Simulation summary

alpha-Al2O3 in R-3c, S on O's site, charge +1, spin 1/2, about C2 symmetry, nucleus: Al with 6 O at 1.84 to 2.06 Å, 4.74 Å from the atom with the most spin, mean of 2 alike | DD-PBE0 on HSE06 geometries (remark: this charge is never the stable one) | aluminum-27 nuclear quadrupole coupling eQV_zz/h: 3.59 MHz | local spin population from Voronoi analysis: 0.004 electrons
wurtzite AlN in P63mc, Y on Al's site next to interstitial N, charge 0, spin 1/2, about Cs symmetry, nucleus: Al with 5 N at 1.88 to 1.91 Å, 1.9 Å from the atom with the most spin | DD-PBE0 on HSE06 geometries | aluminum-27 nuclear quadrupole coupling eQV_zz/h: 7.54 MHz | local spin population from Voronoi analysis: -0.005 electrons